Relaxed structures from a DFT study of N on O's site near the interface of amorphous HfO2 on amorphous InGaZn4O7

They can include metastable forms and reference structures, such as a clean host or a free molecule. Learned potentials proposed many of the starting structures, and made any amorphous part.

A periodic cell (Ga11Hf40In11NO156Zn44, charge +1), relaxed in r2SCAN:
263
Lattice="11 0 0 0 11 0 0 0 26.5684" pbc="T T T"
O 7.133 0.652 0.051
O 4.386 8.581 0.104
In 2.366 2.595 0.518
O 2.939 6.449 0.64
O 10.954 7.058 0.595
O 9.753 9.457 0.831
O 6.781 8.946 0.912
Zn 0.168 10.866 0.921
Zn 7.347 7.043 1.12
Zn 5.666 1.678 1.162
O 1.474 4.309 1.308
O 6.136 5.473 1.341
O 1.843 9.919 1.318
Zn 2.821 8.315 1.409
In 8.05 10.434 1.593
O 5.089 10.866 1.559
Zn 4.416 6.06 1.954
N 10.652 1.261 2.201
Zn 10.169 7.946 2.197
Zn 3.256 10.898 2.186
O 2.746 1.802 2.383
O 5.602 2.921 2.583
Zn 5.555 9.104 2.553
O 8.861 4.122 2.686
Zn 6.879 4.324 2.732
O 9.284 0.656 2.811
O 8.419 7.235 2.755
O 4.208 7.799 2.866
Ga 9.622 2.591 3.094
Zn 1.51 5.044 3.086
Zn 1.131 1.675 3.565
O 3.515 5.337 3.563
O 0.177 6.383 3.646
O 7.048 10.043 3.553
In 3.837 3.163 3.711
O 10.267 9.075 3.936
O 3.927 10.612 4.045
In 9.012 5.769 4.156
O 1.762 3.424 4.341
Zn 5.723 0.25 4.396
O 2.197 8.33 4.547
O 7.066 4.885 4.619
Ga 3.593 6.978 4.634
Zn 8.249 8.831 4.582
Zn 10.1 10.993 4.61
O 10.058 2.063 4.809
Ga 0.429 7.867 4.753
O 1.242 0.27 5.064
O 5.05 2.094 5.077
Ga 2.696 10.002 5.203
Zn 6.399 3.385 5.565
O 8.257 7.237 5.682
O 5.065 7.396 5.665
Zn 1.072 4.67 5.806
O 10.056 5.033 5.884
O 8.878 10.392 6.04
Zn 6.525 6.169 6.124
O 2.435 6.079 6.169
Zn 9.568 3.185 6.327
O 6.005 10.858 6.375
Ga 1.127 1.41 6.564
O 0.132 7.932 6.57
Zn 5.355 8.983 6.733
Zn 4.651 1.303 6.791
O 7.761 2.453 6.812
Ga 7.698 0.513 6.927
O 5.359 4.542 6.907
O 3.291 9.456 6.896
O 0.559 3.1 6.962
O 2.807 1.106 7.324
In 9.478 6.625 7.347
Zn 10.258 9.61 7.333
Zn 3.696 5.316 7.488
Zn 2.002 7.707 7.539
O 0.005 0.418 7.654
O 7.646 5.544 7.976
O 6.342 8.353 8.329
Ga 2.661 10.506 8.45
O 5.198 2.038 8.514
In 6.564 3.678 8.463
O 7.691 0.285 8.737
Zn 0.688 3.953 8.747
O 10.704 5.619 8.746
O 9.404 8.451 8.717
O 3.461 6.941 8.821
O 1.39 9.189 8.774
O 2.647 4.196 8.909
Zn 3.308 2.391 9.229
Ga 0.233 0.987 9.402
Zn 4.636 8.383 9.44
Zn 5.745 0.568 9.629
In 6.76 6.492 9.608
O 4.184 10.278 9.585
O 2.043 0.838 9.8
O 10.691 2.659 9.813
In 7.709 9.375 9.787
O 5.365 4.932 10.049
In 10.939 8.997 10.298
Zn 8.283 1.369 10.43
O 7.372 3.136 10.425
O 10.108 10.946 10.376
In 3.312 5.561 10.463
Ga 10.304 5.956 10.482
O 6.072 8.041 10.84
O 8.449 6.153 10.884
O 6.909 0.017 11.094
O 4.081 2.124 11.058
O 0.553 7.171 11.059
Zn 5.583 3.38 11.392
In 3.338 0.022 11.532
O 8.955 8.91 11.486
Zn 8.437 4.295 11.635
O 10.439 4.587 11.733
Zn 10.778 2.653 11.771
O 1.592 9.847 11.915
O 3.72 6.97 12.048
O 2.315 4.638 12.098
Zn 2.065 8.003 12.161
O 9.092 1.629 12.301
Zn 9.442 10.662 12.252
Zn 2.748 2.699 12.404
Zn 8.324 7.427 12.541
Ga 5.186 7.989 12.559
O 4.731 9.778 12.586
O 1.025 1.847 12.977
Zn 6.398 10.811 12.951
Zn 0.592 5.465 13.078
O 5.152 4.043 13.189
O 6.566 7.063 13.402
O 3.717 0.961 13.481
O 8.191 4.13 13.56
Zn 3.486 5.116 13.665
Zn 1.059 10.895 13.697
O 6.544 1.642 13.796
O 1.412 7.14 13.763
Ga 8.275 2.297 13.869
O 9.558 6.693 13.878
O 10.225 9.994 13.885
Zn 6.498 5.127 13.96
Zn 10.764 8.141 14.332
O 7.186 9.614 14.294
O 2.961 3.227 14.394
O 10.944 4.29 14.637
Zn 4.092 10.285 14.602
Hf 4.81 2.255 14.702
O 4.537 8.228 14.716
O 2.191 9.754 14.887
Hf 1.143 2.711 14.988
O 9.319 1.542 15.186
Hf 9.283 5.276 15.325
Hf 2.599 7.731 15.4
Hf 8.767 10.34 15.392
O 3.108 5.775 15.483
Hf 6.532 7.871 15.519
O 0.978 0.888 15.643
O 7.265 5.915 15.604
O 4.783 0.699 16.037
O 5.099 3.78 16.077
O 8.481 8.358 16.13
O 8.196 3.777 16.229
O 0.663 7.936 16.151
O 7.559 0.466 16.58
O 10.273 9.989 16.64
O 1.86 3.328 16.805
Hf 1.331 10.263 16.867
O 5.392 6.561 17.029
O 5.894 9.106 17.022
O 9.811 6.02 17.115
Hf 8.753 2.089 17.219
Hf 3.397 4.662 17.181
O 2.928 8.754 17.18
Hf 6.61 4.729 17.377
Hf 10.122 8.018 17.473
Hf 5.857 0.073 17.682
O 1.983 0.662 18.1
O 10.258 3.507 18.069
Hf 4.498 7.928 18.187
O 10.153 1.012 18.29
O 7.272 2.869 18.346
O 3.006 6.244 18.427
Hf 0.932 2.273 18.468
O 4.914 4.282 18.537
O 0.402 9.325 18.644
O 7.705 5.841 18.771
O 8.795 8.65 18.961
O 4.733 9.876 18.989
O 7.494 0.263 19.053
O 5.128 1.478 19.236
O 2.333 3.784 19.199
Hf 9.602 5.11 19.185
O 0.252 6.741 19.308
Hf 9.36 10.611 19.594
O 5.615 7.404 19.86
Hf 4.197 3.219 20.106
Hf 1.83 5.614 20.146
Hf 7.228 1.985 20.312
Hf 7.665 7.625 20.276
O 0.616 1.916 20.443
O 8.672 3.618 20.427
Hf 1.075 8.76 20.409
Hf 4.383 10.959 20.592
O 10.955 4.624 20.75
O 2.424 10.268 20.66
O 2.68 7.489 20.822
O 8.994 1.13 20.89
O 8.96 6.35 20.989
O 5.932 3.418 21.116
O 10.876 10.314 21.058
O 3.342 1.658 21.165
O 3.478 4.82 21.315
O 8.364 9.519 21.332
O 6.183 0.528 21.49
Hf 10.094 2.744 21.546
Hf 4.705 7.363 21.719
Hf 1.567 0.736 21.843
O 4.794 9.421 21.897
O 10.977 7.886 22.04
O 6.761 7.923 22.169
O 1.361 5.775 22.405
Hf 10.171 5.881 22.532
O 1.46 2.938 22.714
O 5.732 5.876 22.695
Hf 6.715 9.975 22.659
O 7.818 2.503 22.808
Hf 9.987 9.848 22.918
O 10.811 1.032 23.037
Hf 6.485 4.049 22.987
O 1.409 9.668 23.06
O 10.207 3.904 23.231
Hf 2.711 4.352 23.208
O 3.637 7.45 23.427
Hf 1.592 7.612 23.424
O 4.584 3.393 23.538
O 8.235 5.432 23.539
O 2.622 0.748 23.657
O 8.318 10.825 23.672
O 8.91 8.21 23.796
Hf 7.122 7.078 24.136
O 5.791 0.602 24.335
Hf 0.344 2.479 24.53
O 10.989 6.729 24.497
O 6.16 8.924 24.521
Hf 7.755 1.502 24.636
Hf 4.114 1.706 24.619
O 2.444 5.693 24.791
O 10.737 9.783 24.904
O 2.343 3.069 25.042
Zn 9.012 4.18 24.973
Hf 1.83 10.376 25.014
O 6.996 3.492 25.067
O 9.475 2.098 25.283
O 5.61 6.115 25.297
O 2.103 8.382 25.283
Hf 3.899 7.119 25.453
O 10.88 4.19 25.687
Hf 9.883 8.09 25.684
O 3.684 0.021 25.806
O 8.206 6.992 25.943
O 1.029 1.052 26.045
Hf 5.55 10.117 26.116
Zn 5.768 4.381 26.289
O 4.529 2.7 26.448
Hf 1.066 5.629 26.356

A periodic cell (Ga11Hf40In11NO156Zn44, net moment 1 μB), relaxed in r2SCAN:
263
Lattice="11 0 0 0 11 0 0 0 26.5684" pbc="T T T"
O 4.468 8.559 0.049
O 4.928 2.68 0.091
O 0.014 6.86 0.503
O 3.076 6.368 0.692
O 9.826 9.194 0.66
O 6.884 9.019 0.811
Zn 7.379 7.094 1.067
Zn 0.514 0.163 1.214
Zn 6.075 1.64 1.344
In 3.074 2.97 1.257
O 6.219 5.516 1.323
Zn 2.941 8.287 1.341
O 1.841 9.773 1.526
In 8.331 10.404 1.451
O 1.518 4.359 1.644
O 5.08 10.973 1.561
N 9.828 0.88 1.928
Zn 4.404 5.83 2.106
Zn 10.296 7.869 2.088
O 2.015 1.456 2.229
Zn 3.251 10.908 2.249
Zn 5.706 9.209 2.403
O 4.512 3.779 2.619
Zn 6.81 4.221 2.586
O 8.956 4.202 2.562
O 8.461 7.316 2.715
O 4.406 7.875 2.746
Ga 9.108 2.415 2.77
O 7.186 2.193 2.938
Zn 1.524 5.254 3.32
O 7.202 10.095 3.433
O 0.114 6.554 3.643
Zn 1.117 2.07 3.781
O 3.334 5.797 3.919
O 10.289 9.211 3.857
In 8.964 5.732 4.024
O 4.01 10.568 4.06
Zn 5.816 0.269 4.256
Zn 8.275 8.731 4.343
O 10.106 1.997 4.377
O 6.955 4.787 4.514
Ga 3.773 7.491 4.456
Zn 10.211 0.01 4.576
O 1.872 3.636 4.626
In 4.019 3.916 4.687
O 2.195 8.495 4.671
Ga 0.412 8.004 4.753
Zn 6.838 2.905 4.943
O 5.082 2.092 5.012
O 1.272 0.408 5.123
Ga 2.726 10.183 5.254
O 8.172 7.202 5.561
O 5.098 7.532 5.691
O 9.907 4.976 5.796
Zn 6.411 6.097 5.948
Zn 0.877 4.738 5.985
O 8.967 10.492 6.009
Zn 9.572 3.068 6.073
O 6.066 10.874 6.282
O 10.951 7.98 6.528
O 7.801 2.392 6.606
O 4.955 4.531 6.618
O 2.039 6.072 6.618
Zn 4.663 1.256 6.703
Ga 1.152 1.412 6.69
Zn 5.411 9.074 6.782
Ga 7.719 0.489 6.9
O 3.411 9.714 6.917
O 0.353 3.019 6.966
In 9.34 6.615 7.243
Zn 10.154 9.617 7.334
O 2.834 1.263 7.426
Zn 3.534 5.381 7.597
O 0.099 0.314 7.732
Zn 1.724 7.579 7.725
O 7.381 5.538 7.807
In 6.412 3.691 8.208
O 5.214 2.026 8.43
O 6.325 8.38 8.384
Ga 2.658 10.5 8.481
O 7.689 0.287 8.715
O 10.494 5.563 8.683
O 9.354 8.419 8.716
Zn 0.548 3.922 8.759
O 1.431 9.119 8.822
O 2.496 4.15 8.988
O 3.448 6.935 8.954
Zn 3.274 2.376 9.193
Ga 0.206 0.931 9.469
Zn 4.599 8.396 9.491
Zn 5.733 0.606 9.632
In 6.652 6.457 9.571
O 4.189 10.293 9.618
O 2.007 0.768 9.846
O 10.603 2.591 9.833
In 7.684 9.363 9.805
O 5.27 4.865 9.905
O 7.321 3.141 10.307
In 10.913 8.953 10.309
Zn 8.263 1.399 10.39
Ga 10.202 5.935 10.438
O 10.066 10.875 10.395
In 3.242 5.505 10.505
O 8.348 6.113 10.83
O 6.008 7.97 10.879
O 4.071 2.084 11
O 0.525 7.093 10.989
O 6.899 0.002 11.081
Zn 5.563 3.359 11.291
O 8.918 8.852 11.496
In 3.306 10.972 11.535
Zn 8.36 4.239 11.584
O 10.362 4.564 11.687
Zn 10.739 2.639 11.797
O 1.556 9.768 11.904
O 2.239 4.565 12.109
O 3.677 6.862 12.146
Zn 2.022 7.93 12.171
O 9.05 1.597 12.287
Zn 9.372 10.623 12.261
Zn 2.743 2.644 12.393
Zn 8.253 7.369 12.526
Ga 5.133 7.931 12.607
O 4.698 9.729 12.591
Zn 6.373 10.761 12.938
O 1.004 1.799 12.954
O 5.109 3.992 13.109
Zn 0.524 5.415 13.056
O 3.696 0.93 13.444
O 6.527 7.003 13.422
O 8.139 4.077 13.52
Zn 3.455 5.091 13.628
Zn 1.015 10.836 13.684
O 6.522 1.589 13.793
O 9.522 6.628 13.835
O 1.348 7.087 13.765
Ga 8.25 2.251 13.874
O 10.182 9.942 13.885
Zn 6.439 5.055 13.953
Zn 10.702 8.083 14.334
O 7.156 9.572 14.286
O 2.936 3.178 14.401
O 10.9 4.213 14.597
Zn 4.062 10.242 14.603
Hf 4.791 2.209 14.68
O 4.506 8.18 14.712
O 2.169 9.692 14.858
Hf 1.117 2.654 14.985
O 9.301 1.489 15.183
Hf 9.238 5.209 15.286
O 3.087 5.727 15.444
Hf 2.562 7.684 15.405
Hf 8.736 10.278 15.402
Hf 6.502 7.812 15.534
O 0.956 0.809 15.583
O 7.23 5.847 15.589
O 4.749 0.663 16.021
O 5.096 3.748 16.023
O 0.627 7.917 16.144
O 8.459 8.296 16.11
O 8.165 3.703 16.199
O 7.529 0.425 16.569
O 10.228 9.952 16.686
O 1.816 3.264 16.807
Hf 1.287 10.223 16.855
O 5.385 6.551 17.02
O 5.856 9.08 17.013
Hf 3.366 4.592 17.127
O 9.762 5.959 17.051
Hf 8.732 2.037 17.228
O 2.897 8.743 17.164
Hf 6.595 4.686 17.362
Hf 10.116 7.931 17.497
Hf 5.833 0.038 17.676
O 10.249 3.459 18.036
O 1.909 0.649 18.071
Hf 4.452 7.896 18.192
O 10.138 0.993 18.343
O 7.259 2.848 18.343
O 2.957 6.195 18.301
Hf 0.901 2.26 18.535
O 4.889 4.237 18.487
O 7.691 5.798 18.746
O 0.393 9.258 18.67
O 8.754 8.614 18.924
O 7.483 0.254 19.039
O 4.731 9.849 19
O 5.104 1.46 19.23
O 2.321 3.764 19.196
Hf 9.591 5.049 19.173
O 0.172 6.622 19.163
Hf 9.339 10.559 19.591
O 5.597 7.335 19.817
Hf 4.194 3.221 20.1
Hf 1.804 5.634 20.059
Hf 7.646 7.557 20.235
Hf 7.223 1.959 20.335
O 8.672 3.559 20.411
Hf 1.151 8.86 20.437
O 0.658 1.976 20.556
O 2.739 7.54 20.577
O 2.422 10.387 20.565
Hf 4.394 10.964 20.595
O 10.965 4.594 20.733
O 8.967 1.058 20.914
O 8.975 6.325 20.938
O 5.907 3.379 21.135
O 10.882 10.366 21.068
O 3.373 1.685 21.231
O 3.541 4.941 21.183
O 8.341 9.46 21.293
O 6.183 0.493 21.5
Hf 10.033 2.679 21.622
Hf 4.668 7.316 21.665
Hf 1.617 0.747 21.916
O 4.747 9.384 21.884
O 10.973 7.979 21.993
O 6.714 7.874 22.107
O 1.396 5.898 22.285
Hf 10.226 5.817 22.469
O 5.692 5.819 22.636
Hf 6.687 9.906 22.642
O 7.842 2.486 22.752
Hf 9.893 9.815 22.842
O 1.764 9.684 22.942
O 10.88 1.102 23.04
Hf 6.507 4.029 23.011
O 1.714 3.169 23.133
O 10.253 3.913 23.205
Hf 2.91 4.634 23.151
O 8.204 5.399 23.45
O 3.521 7.177 23.35
Hf 1.484 7.685 23.458
O 8.283 10.813 23.632
O 4.594 3.448 23.702
O 2.509 0.926 23.809
O 8.812 8.208 23.756
Hf 7.115 7.032 24.082
O 10.94 6.599 24.347
O 5.743 0.691 24.444
O 6.123 8.924 24.458
Hf 7.77 1.492 24.646
O 10.914 9.395 24.57
Hf 0.532 2.37 24.75
Hf 4.019 1.829 24.87
Zn 9.115 4.139 24.906
O 2.474 5.542 24.921
O 7.115 3.503 25.038
Hf 1.89 10.334 24.986
O 9.521 2.072 25.217
O 5.615 6.081 25.231
O 2.181 8.318 25.288
Hf 3.894 7.063 25.462
Hf 9.902 7.924 25.615
O 2.416 2.83 25.797
O 10.918 4.083 25.763
O 3.671 10.972 25.828
O 0.76 0.671 25.915
O 8.2 6.863 25.876
Hf 5.583 10.162 26.066
Zn 5.94 4.423 26.276
Hf 1.173 5.382 26.526
O 7.251 0.597 26.562

A periodic cell (Ga11Hf40In11NO156Zn44, charge +4, net moment 1 μB), relaxed in r2SCAN:
263
Lattice="11 0 0 0 11 0 0 0 26.5684" pbc="T T T"
O 4.405 8.395 0.162
In 2.205 2.494 0.507
O 2.853 6.2 0.623
O 0.053 7.099 0.637
O 9.682 9.486 0.914
Zn 5.541 1.636 1.042
O 6.757 8.93 0.96
Zn 0.171 10.684 1.051
Zn 7.411 7.096 1.201
O 1.902 9.868 1.217
Ga 10.125 3.827 1.431
O 6.213 5.548 1.43
Zn 2.779 8.187 1.367
O 1.006 4.131 1.49
O 5.006 10.816 1.494
In 7.962 10.488 1.595
Zn 4.445 6.041 1.948
N 9.809 1.85 2.093
Zn 10.218 7.872 2.22
Zn 3.23 10.881 2.207
O 8.609 1.479 2.311
O 5.534 3.023 2.327
O 2.756 1.825 2.386
Zn 5.494 9.095 2.545
O 8.921 4.387 2.61
O 10.741 0.957 2.724
Zn 6.973 4.209 2.73
O 8.43 7.346 2.85
O 4.149 7.772 2.852
Zn 1.556 5.069 3.152
O 3.519 5.316 3.527
O 7.042 10.06 3.52
Zn 1.286 1.8 3.661
In 3.923 3.188 3.678
O 0.198 6.361 3.687
O 10.349 9.003 3.89
O 3.905 10.674 4.056
In 9.006 5.792 4.205
Zn 5.744 0.23 4.414
O 1.814 3.458 4.418
Zn 8.224 8.762 4.461
Zn 10.324 10.795 4.545
O 7.088 4.866 4.594
Ga 3.596 6.989 4.642
O 2.216 8.377 4.552
Ga 0.486 7.822 4.8
O 5.14 2.111 5.007
O 1.212 0.34 5.07
Ga 2.728 10.023 5.243
Zn 6.463 3.396 5.608
O 5.085 7.418 5.639
O 8.252 7.269 5.702
Zn 1.061 4.716 5.842
O 10.052 5.062 5.925
O 9.004 10.527 5.917
O 2.439 6.093 6.099
Zn 6.522 6.176 6.131
O 6.051 10.863 6.367
Ga 1.172 1.414 6.648
O 0.155 7.959 6.597
Zn 9.5 3.389 6.674
Zn 4.712 1.343 6.761
O 7.856 2.449 6.753
Zn 5.341 8.957 6.826
Ga 7.759 0.51 6.896
O 0.458 3.082 6.896
O 5.357 4.54 6.893
O 3.31 9.476 6.918
O 2.863 1.106 7.278
In 9.458 6.701 7.388
Zn 10.291 9.655 7.351
Zn 3.707 5.371 7.459
Zn 2.008 7.755 7.596
O 0.006 0.452 7.679
O 7.634 5.56 7.977
O 6.285 8.354 8.409
O 5.214 2.057 8.504
In 6.483 3.759 8.546
Ga 2.71 10.53 8.486
O 7.719 0.293 8.703
O 10.672 5.604 8.726
O 3.457 6.942 8.734
O 9.398 8.504 8.696
Zn 0.706 3.97 8.76
O 1.386 9.258 8.783
O 2.639 4.214 8.887
Zn 3.346 2.437 9.26
Ga 0.258 1.01 9.437
Zn 5.78 0.564 9.594
In 6.783 6.547 9.639
O 4.208 10.295 9.629
Zn 4.586 8.352 9.68
O 2.078 0.898 9.77
O 10.686 2.688 9.795
In 7.724 9.41 9.827
O 5.362 4.991 10.08
In 10.939 9.034 10.312
Zn 8.301 1.415 10.428
O 7.371 3.18 10.449
In 3.286 5.625 10.438
O 10.104 10.988 10.376
Ga 10.339 5.979 10.479
O 8.492 6.166 10.88
O 6.264 8.115 10.933
O 0.614 7.193 10.983
O 6.942 0.073 11.081
O 4.087 2.193 11.084
Zn 5.596 3.423 11.454
O 3.768 7.408 11.539
O 9.03 8.929 11.495
In 3.37 0.081 11.562
Zn 8.483 4.327 11.652
O 10.513 4.621 11.732
Zn 10.785 2.68 11.775
O 1.588 9.954 11.931
Zn 2.058 8.093 12.126
O 2.464 4.777 12.19
O 9.11 1.664 12.307
Zn 9.483 10.701 12.263
Zn 2.768 2.769 12.438
Zn 8.323 7.455 12.536
Ga 5.205 8.053 12.585
O 4.777 9.855 12.628
Zn 6.452 10.849 12.946
O 1.051 1.921 12.979
Zn 0.643 5.486 13.096
O 5.181 4.042 13.268
O 6.562 7.046 13.398
O 3.731 1.008 13.501
O 8.238 4.15 13.573
O 1.466 7.179 13.715
Zn 1.08 10.929 13.715
O 6.571 1.651 13.828
Ga 8.298 2.319 13.884
Zn 3.527 5.036 13.866
O 9.554 6.71 13.905
O 10.244 10.015 13.892
Zn 6.55 5.136 13.976
Zn 10.774 8.155 14.302
O 7.209 9.597 14.27
O 2.969 3.216 14.458
O 10.97 4.33 14.648
O 4.52 8.152 14.627
Zn 4.102 10.296 14.594
Hf 4.832 2.24 14.738
O 2.225 9.766 14.915
Hf 1.132 2.725 15.02
O 9.326 1.553 15.204
Hf 9.304 5.283 15.354
Hf 2.583 7.733 15.403
Hf 8.77 10.363 15.375
Hf 6.545 7.866 15.49
O 0.979 0.881 15.618
O 3.078 5.778 15.594
O 7.293 5.928 15.629
O 4.788 0.682 16.056
O 0.637 7.938 16.128
O 5.093 3.764 16.16
O 8.175 3.779 16.247
O 8.463 8.385 16.153
O 7.553 0.46 16.586
O 10.267 10.017 16.63
O 1.838 3.336 16.834
Hf 1.331 10.275 16.864
O 5.418 6.538 17.048
O 5.855 9.106 16.959
Hf 8.748 2.084 17.24
O 9.821 6.038 17.17
O 2.914 8.716 17.201
Hf 3.413 4.618 17.264
Hf 6.614 4.723 17.403
Hf 10.082 8.066 17.445
Hf 5.868 0.055 17.679
O 10.242 3.484 17.994
O 1.983 0.681 18.079
Hf 4.518 7.916 18.167
O 10.163 1.013 18.312
O 7.303 2.893 18.417
Hf 0.933 2.276 18.497
O 3.032 6.225 18.513
O 4.96 4.279 18.637
O 0.366 9.342 18.64
O 7.731 5.849 18.854
O 8.785 8.64 19.01
O 4.79 9.833 18.99
O 7.538 0.307 19.073
O 5.066 1.448 19.244
O 2.443 3.707 19.183
Hf 9.674 5.069 19.183
O 0.318 6.781 19.435
Hf 9.392 10.627 19.616
O 5.609 7.377 19.865
Hf 4.221 3.135 20.128
Hf 1.856 5.563 20.146
Hf 7.684 7.491 20.231
Hf 7.3 2.004 20.368
O 0.164 4.355 20.439
Hf 1.062 8.678 20.374
O 0.7 1.747 20.46
O 8.744 3.646 20.497
O 2.445 10.201 20.636
Hf 4.406 10.9 20.594
O 9.076 1.174 20.923
O 9.083 6.329 21.04
O 2.648 7.437 21.019
O 10.921 10.235 21.081
O 5.916 3.365 21.197
O 6.24 0.477 21.442
O 3.429 1.54 21.418
O 3.401 4.737 21.379
O 8.425 9.536 21.419
Hf 10.249 2.786 21.52
Hf 4.718 7.342 21.714
Hf 1.597 0.618 21.888
O 4.821 9.394 21.907
O 0.035 7.949 22.167
O 6.798 7.869 22.153
O 1.179 5.727 22.389
Hf 6.724 9.946 22.634
O 1.335 2.854 22.667
O 5.69 5.825 22.676
Hf 10.028 6.054 22.778
O 7.69 2.446 22.91
Hf 9.964 9.765 22.875
O 10.75 0.877 23.017
Hf 6.322 3.979 23.088
Hf 2.543 4.306 23.156
O 1.659 9.692 23.166
O 10.233 3.894 23.355
Hf 1.718 7.576 23.391
O 3.757 7.521 23.496
O 4.372 3.347 23.639
O 8.106 5.297 23.593
O 9.032 7.854 23.708
O 8.319 10.658 23.797
O 2.215 1.026 24.013
Hf 7.082 7.019 24.105
O 5.81 0.488 24.204
Hf 4.125 1.495 24.506
Hf 0.285 2.216 24.461
O 6.22 8.85 24.52
Hf 7.733 1.385 24.64
O 0.035 6.595 24.639
O 2.437 5.743 24.65
Zn 8.898 4.071 24.937
O 10.71 9.641 24.893
O 6.846 3.325 25.18
Hf 1.785 10.238 25.152
O 9.466 2.088 25.325
O 5.629 6.013 25.27
O 2.075 8.238 25.339
O 1.578 3.572 25.364
Hf 3.905 6.99 25.461
O 3.728 10.687 25.536
Hf 9.89 8 25.743
O 8.147 7.059 25.967
Hf 5.557 9.956 26.096
O 0.906 0.958 26.249
Hf 1.019 5.554 26.215
O 4.16 2.33 26.308
O 10.117 4.566 26.344
Zn 6.135 4.519 26.418
O 7.018 0.577 26.547
